compound  symmetry  experiment  functional  result
PuZnKBr6  P-31c, trigonal  -  r2SCAN+U  computed lowest direct bandgap 1.96 eV; computed band gap including spin-orbit coupling 1.82 eV
MnCuBr6  C2/m, monoclinic  -  r2SCAN+U+rVV10  copper electric field gradient (V_zz) -12.8 ×10²¹ V/m²; EFG asymmetry parameter η at the Cu site 0.05; modulus of the copper nuclear quadrupole coupling e²Qq/h 68.2 MHz; highest nuclear quadrupole resonance frequency of copper 34.1 MHz; manganese electric field gradient (V_zz) -2.25 ×10²¹ V/m²; EFG asymmetry parameter η at the Mn site 0.02
Zn2Cu3Ca4P5  P63/mmc, hexagonal  -  r2SCAN  mean Bader effective charge Q_B of Ca 1.44 e; mean Bader effective charge Q_B of Cu -0.08 e; mean Bader effective charge Q_B of Zn 0.63 e; mean Bader effective charge Q_B of P -1.36 e
GaInSr2Se5  Cmc21, orthorhombic  -  r2SCAN+rVV10 shifted to the HSE06 gap  refractive index for 589 nm light polarised parallel to the a-axis 2.91; index of refraction along b at a wavelength of 589 nm 2.75; refractive index along the c axis at 589 nm 2.96
Ir2MgPa2  P4/mbm, tetragonal  -  r2SCAN  formation energy per atom -0.77 eV atom⁻¹
Bi2Cu2O2SeS  P4mm  -  r2SCAN shifted to the HSE06 gap  computed absorption edge offset above E_g 0.17 eV; direct absorption onset at α = 10 μm⁻¹ 2.31 eV; direct contribution to the absorption coefficient at 589 nm 4.9 per μm; ideal solar cell efficiency for a 0.5 μm thick absorber with direct absorption only 27.6 %
Cu4P3O12  P-1, triclinic  -  HSE06  computed electronic band gap 1.52 eV
Ag2CuPdCl6  P1  -  r2SCAN+U+rVV10  nearest-neighbour bond length d(Cu–Cl) 2.23 Å; nearest-neighbour bond length d(Pd–Cl) 2.30 Å; nearest-neighbour bond length d(Ag–Cl) 2.55 Å
RhThP  P63/mmc, hexagonal  -  r2SCAN  n(Th 6d) per atom summed over filled states 2.6; band center ε_6d − E_F of occupied Th states -3.34 eV; n(Th 5f) per atom summed over filled states 0.6; band center ε_5f − E_F of occupied Th states -2.17 eV; n(Rh 4d) per atom summed over filled states 8.3; band center ε_4d − E_F of occupied Rh states -3.02 eV
La4Ir  I41/amd  -  r2SCAN  cell volume per atom 35.3 A^3/atom
Mg3Si9B36C  R3m  -  r2SCAN  formation energy per atom -0.14 eV atom⁻¹
IrAgNaF6  P-31c, trigonal  -  r2SCAN  n(Ag 4d) per atom summed over filled states 9.9; Ag 4d-band center vs. VBM (occupied states) -1.45 eV; n(Ir 5d) per atom summed over filled states 6.5; Ir 5d-band center vs. VBM (occupied states) -3.43 eV; n(F 2p) per atom summed over filled states 5.6; F 2p-band center vs. VBM (occupied states) -4.96 eV
RbTeF6  R-3m, rhombohedral  -  r2SCAN  fluorine electric field gradient (V_zz) 15.1 ×10²¹ V/m²; EFG asymmetry parameter η at the F site 0.09
Sn3GaIn  P21/m, monoclinic  -  r2SCAN  mean Bader effective charge Q_B of In 0.19 e; mean Bader effective charge Q_B of Ga -0.02 e; mean Bader effective charge Q_B of Sn -0.06 e
HfZr2NbO  P4/mmm  -  r2SCAN  cell volume per atom 17.9 A^3/atom
VRhO4  Cmcm, orthorhombic  -  r2SCAN  electron effective mass along c 1.0 m₀; electron effective mass m_e* along the b direction 1.6 m₀; electron mass parallel to the a-axis 6.0 m₀
MoAgKCl6  P-31c, trigonal  -  r2SCAN+U+rVV10  m_h (∥ ab) 3.8 m₀; hole effective mass along c 11 m₀
MnCa2O4  Cmce, orthorhombic  MnCa2O4 (K2NiF4 type, I4/mmm): density 4.067 g/cm³ (powder, 298 K, from measured lattice constants, X-ray density)  r2SCAN+U  E_above_hull 0.0 meV atom⁻¹; theoretical density 4.10 g/cm3
OsK3Rb2O6  C2/m, monoclinic  -  r2SCAN shifted to the HSE06 gap  n(0) 2.16; ε_∞ 4.68; refractive index at a wavelength of 589 nm 1.90; birefringence in the long-wavelength limit 0.308; optical anisotropy Δn (589 nm) 0.669; direct absorption onset at α = 1 μm⁻¹ 1.48 eV
FeLiGe2O6  C2/c, monoclinic  -  r2SCAN+U shifted to the HSE06 gap  refractive index along c* at a wavelength of 589 nm 1.85; index of refraction along b at a wavelength of 589 nm 1.88; refractive index for 589 nm light polarised parallel to the a-axis 1.93
CoTa  Pnma, orthorhombic  -  r2SCAN  bare conduction-electron plasma energy E_p 1.91 eV; unscreened plasma energy (minimum over polarisation directions) 1.52 eV; lowest plasmon frequency 19.41 eV; absorptance averaged over the solar spectrum in the opaque limit 43 %; daylight transmission at 10 nm thickness 15 %; hyperbolic window width 0.00 eV
Cu2GeSiTe4  Fmm2, orthorhombic  -  r2SCAN+rVV10  n(Cu 3d) per atom summed over filled states 9.8; band center ε_3d − E_F of occupied Cu states -2.55 eV; n(Ge 4s) per atom summed over filled states 1.8; band center ε_4s − E_F of occupied Ge states -7.91 eV; n(Ge 4p) per atom summed over filled states 2.2; n(Si 3p) per atom summed over filled states 2.5
Au3Mn  I4/mmm, tetragonal  -  r2SCAN  average volume of manganese atoms by Bader partitioning 11.2 Å³; average volume of gold atoms by Bader partitioning 18.9 Å³
InZrSb  P4/nmm, tetragonal  -  r2SCAN+rVV10  band center ε_5s − E_F of occupied Sb states -9.48 eV; n(Sb 5p) per atom summed over filled states 3.5; band center ε_5p − E_F of occupied Sb states -2.85 eV